Cr2O3 (P6322) / r2SCAN+U / formation energy per atom -2.33 eV per atom; vs expt.: Cr2O3 (R-3c): formation enthalpy -1135 kJ/mol (298.15 K)
(132) ScMo2Co3Ge3 surface (Imm2, orthorhombic), spin-paired calculation / r2SCAN+rVV10 (remark: may be polar) / surface energy σ 2.69 J m-2